Simulation summary

We ran HSE06 on r2SCAN geometries on an O atom (bonded to 2 In and 2 Zn; 2.70 Å from the defect) at interstitial H (charge -1; as H on metal; nearest metals Zn at 1.6 Å, Zn at 1.8 Å, Ga at 2.5 Å, Zn at 3.1 Å and In at 3.2 Å) in a-InGaZnO (In:Ga:Zn = 1:3:6) (remark: such values missed their lab check; a learned potential made the glass; usually not the lowest form at this charge) and found that its ¹⁷O quadrupole coupling constant (C_Q) is 3.91 MHz. We ran r2SCAN+rVV10 on the reaction O-H* + Si2Cl6 → O-Si(SiCl3)Cl2* + HCl (first ligand exchange; SiCl3 = trichlorosilyl) on hydroxylated bixbyite Y2O3(111) with 3.1 bridging OH/nm² (1.94 nm² slab cell) (remark: other bonds change too) and found that its zero-point energy correction to the reaction energy from the separated reactants to the separated products is -0.08 eV.